a-InGaZnO4 (cooling rate 3 K/ps), O atom (bonded to 1 In, 1 Ga and 1 Zn; 2.73 Å from the defect) at an O vacancy holding two H (charge +2; as one H on metal and a hydroxyl; the missing O was bonded to 2 In and 2 Zn; nearest metals In at 2.1 Å, In at 2.1 Å, Zn at 2.2 Å, Zn at 2.5 Å and Ga at 3.4 Å) by HSE06 on r2SCAN geometries (remark: such values missed their lab check; a learned potential made the glass) => ¹⁷O C_Q 4.91 MHz
Ni(tmeda)Cl2 adsorbed on Ni/Si-terminated NiSi(111) precovered with 5.2 Cl per nm², 1.54 nm² cell, tmeda: tetramethylethylenediamine by RPBE//rev-vdW-DF2 (remark: the same calculation in rev-vdW-DF2 missed its lab check on clean surfaces; the layer rearranges into a higher form than its reference, and a lower one may exist; it may split as it lands; the search may have missed a lower arrangement of the layer; may be bound too weakly, as this method favours another spin; it binds differently on the clean surface) => change in adsorbate binding energy from the clean surface (positive = weakened, negative = strengthened) 1.40 eV